First-principles data

When Ba2AmSbO6 (R-3) is calculated with r2SCAN meta-GGA, the magnetization is 0.45 T.
We ran r2SCAN meta-GGA on tetragonal YZr2Zn (P4mm) and found that its magnetization is 0.071 T and its degree of spin polarisation at the Fermi energy is 11 %.
When cubic BaW4O12 (Im-3m) is calculated with r2SCAN+U, the magnetization is 0.020 T and the degree of spin polarisation at the Fermi energy is 2 %.
We ran r2SCAN meta-GGA on Mn2Ni9Pd (P4/mmm) and found that its magnetization is 1.19 T and its degree of spin polarisation at the Fermi energy is -55 %.
When orthorhombic CoSeS (Pmn21) is calculated with r2SCAN meta-GGA, the magnetization is 0.24 T and the degree of spin polarisation at the Fermi energy is 100 %.
We ran r2SCAN+U on VO2 (P-1) and found that its magnetization is 0.35 T.
When monoclinic Ca3PaNp2N6 (C2/m) is calculated with r2SCAN meta-GGA, the magnetization is 0.44 T and the degree of spin polarisation at the Fermi energy is 99 %.
We ran r2SCAN+rVV10 on rhombohedral SrEuPBr (R3m) and found that its magnetization is 0.68 T and its degree of spin polarisation at the Fermi energy is 97 %.